1. IrRh4, (110)-oriented slab, ~8 Å thick ({210} of the parent cubic lattice), outermost Rh replaced by Cu: r²SCAN near-Fermi-level density of states (DOS, window half-width ≈ 0.2 eV) 1.166 states/eV per atom
2. BaVN3 (space group Cmcm), (100) surface, 4.2 Å film: MS0 (remark: doubtful: it includes the strain energy of another functional's geometry) surface energy per unit area 1.29 J/m^2